Simulation summary

compound; case; functional; remark; result
an isolated pair of neutral F and Rb atoms; lowest electronic state found, classical scattering by the repulsive part of the potential, by centre-of-mass energy; scalar-relativistic r²SCAN; not checked against measurements; "momentum-transfer cross section (at 100 eV) 2.76 Å²; momentum-transfer cross section (at 300 eV) 1.66 Å²; momentum-transfer cross section (at 1000 eV) 0.811 Å²; momentum-transfer cross section (at 3000 eV) 0.363 Å²"
Ca–Ba pair (neutral atoms, isolated); vs. E_cm, classical scattering on the repulsive part of V(r), lowest state found; scalar-relativistic LDA; not checked against measurements; "momentum-transfer cross section (at 100 eV) 5.01 Å²; momentum-transfer cross section (at 300 eV) 2.95 Å²"
In–Lu pair (neutral atoms, isolated); vs. E_cm, classical scattering on the repulsive part of V(r), lowest state found; scalar-relativistic Hartree-Fock; not checked against measurements; "momentum-transfer cross section (at 100 eV) 5.50 Å²; momentum-transfer cross section (at 300 eV) 3.46 Å²; momentum-transfer cross section (at 1000 eV) 1.99 Å²; momentum-transfer cross section (at 3000 eV) 1.12 Å²"
isolated neutral Sc–Sc diatomic system; vs. E_cm, classical scattering on the repulsive part of V(r), lowest state found; scalar-relativistic PBE0; not checked against measurements; "momentum-transfer cross section (at 100 eV) 3.33 Å²; momentum-transfer cross section (at 300 eV) 1.93 Å²; momentum-transfer cross section (at 1000 eV) 0.964 Å²; momentum-transfer cross section (at 3000 eV) 0.444 Å²"